According to r2SCAN+rVV10, Rb₂NO₂Cl (space group Amm2, No. 38) has a magnetic moment per atom of 0.00 μB/atom.
According to PBEsol, V₃Te₄ (space group C2/m, No. 12) has a magnetic moment per atom of 0.00 μB/atom.
At the r2SCAN level, MoAl3B8 (space group R-3m) shows a magnetic moment per atom of 0.00 μB/atom.
According to r2SCAN, Li2AlSi3 (space group P-4m2) has a magnetic moment per atom of 0.00 μB/atom.
According to r2SCAN, SrSbO₃ (space group P2₁/c, No. 14) has a magnetic moment per atom of 0.00 μB/atom.
According to r2SCAN, BVO (BiVO₄) (space group Pmn2₁, No. 31) has a magnetic moment per atom of 0.00 μB/atom.
According to optB86b-vdW, Lu2O2ClF (space group P4/nmm) has a magnetic moment per atom of 0.00 μB/atom.
At the r2SCAN level, Be₆Rh (space group P6̄m2, No. 187) shows a magnetic moment per atom of 0.00 μB/atom.
According to r2SCAN+rVV10, Na₃O (space group P3̄m1, No. 164) has a magnetic moment per atom of 0.00 μB/atom.
According to r2SCAN, Rb2InBrCl2 (space group Immm) has a magnetic moment per atom of 0.00 μB/atom.
According to vdW-DF-cx, tetragonal silicon disulfide (space group I4̄2d, No. 122) has a magnetic moment per atom of 0.00 μB/atom.
At the r2SCAN level, RbB₅C (space group Pm, No. 6) shows a magnetic moment per atom of 0.00 μB/atom.
At the r2SCAN level, NaBO2 (space group Pnma) shows a magnetic moment per atom of 0.00 μB/atom.
At the r2SCAN+rVV10 level, SnInKTe₄ (space group Immm, No. 71) shows a magnetic moment per atom of 0.00 μB/atom.
At the r2SCAN level, Sc2MgRe (space group P4/mmm) shows a magnetic moment per atom of 0.00 μB/atom.
According to r2SCAN, Cs3KLi2Ga2F12 (space group P-4m2) has a magnetic moment per atom of 0.00 μB/atom.